{"formula": "NbCuSi", "sg": "P4/nmm, No. 129", "xc": "r2SCAN", "exothermicity of reaction with solid S [eV per S atom]": 1.37, "weight gain in the first step of sulfur uptake [%]": 14.9}
{"formula": "Mn2Co5SiB2", "sg": "P4/mbm, No. 127", "xc": "r2SCAN", "remark": "the crystal is unstable", "exothermicity of reaction with solid S [eV per S atom]": 1.83}
{"formula": "CaFe2As2", "sg": "I4/mmm", "xc": "r2SCAN", "remark": "the crystal is unstable", "exothermicity of reaction with solid S [eV per S atom]": 2.57}
{"formula": "MoMnP", "sg": "Pnma, No. 62", "xc": "r2SCAN", "exothermicity of reaction with solid S [eV per S atom]": 2.15, "weight gain in the first step of sulfur uptake [%]": 17.6}